First-principles data

| Formula | Space group | Case | Method | Mean density of states in a window of roughly ±0.2 eV centred on E_F [states/eV per atom] | Elastic strain energy [meV per atom] | Uniaxial normal stress (compression negative) [GPa] |
|---|---|---|---|---|---|---|
| LaB6 | Pm-3m | +1.5% uniaxial strain along [001] | optB88-vdW | 0.123 | 3.216 | 6.584 |